compound & space group & case & method & remark & ionization potential (IP) [eV] \\
\hline
trigonal SrNa$_2$O$_2$ & P$\bar{3}$m1 & (11$\bar{2}$0) surface, d$_{slab}$ = 5.6 Å & PBEsol & - & 3.48 \\
K2NaNbSe4 & I-42m & (100) surface, 15.9 Å film & r2SCAN & doubtful: the cells may differ in a second way, such as a distortion that only some of them made, so their differences needn't come from the stated change & 5.90 \\
B$_4$CO$_4$ & - & thin (110)-oriented layer, film thickness ~12 Å, plane indexed on the ordered lattice & HSE06 & - & 7.98 \\
YSc2In2N5 & I4/mmm & (110) surface, 9.3 Å film & r2SCAN & - & 3.89 \\
In2GaAlSe6 & C2/c & (001) surface, 10.5 Å film & PBEsol & - & 5.91 \\
GaHgTeI & - & Zn on the Ga site in a sheet, 1/9 substitution & HSE06 & doubtful & 5.69 \\
orthorhombic ordered In$_{0.6}$Ga$_{0.4}$P$_{0.2}$Sb$_{0.8}$ & Imm2 & (0 1 0) surface, d$_{slab}$ = 8.8 Å & PBEsol & - & 4.46 \\
TeAsI & P21/m & sheet, 1 layer & LDA & - & 5.49 \\
InGaNAs & Pmc21 & (110) surface, 9.9 Å film & N12 & - & 4.83 \\
CaO$_3$ & - & thin (010)-oriented layer, thickness ≈ 9 Å, S substituted for the outermost O & r2SCAN & - & 6.30 \\
monoclinic HgRbBr$_3$ & C2/m & (0 0 1) surface, d$_{slab}$ = 10.2 Å & PBEsol & - & 6.34 \\
Cs5F4Cl & C2/m & (110) surface, 8.1 Å film & r2SCAN & - & 5.39 \\